Calculated properties

## a bilayer of PtSSe (S-Pt-Se from the bottom) on PtSSe (Se-Pt-S from the bottom) sliding from AcB CaB to AcB AbC stacking, sites lettered from the bottom, anions in capitals
r2SCAN+rVV10 results
remark: this method missed its lab check
shear domain wall width (Frenkel-Kontorova model): 3.03 nm

## bilayer of BiTeCl (Te-Bi-Cl from the bottom) on BiTeCl (Cl-Bi-Te from the bottom) sliding from AcB CaB to AcB AbC stacking, anion positions in capital letters, lowest atomic plane first
optB86b-vdW results
remark: the same calculation in r2SCAN+rVV10 missed its lab check; sensitive to the choice of valence shells
shear domain wall width (Frenkel-Kontorova model): 2.57 nm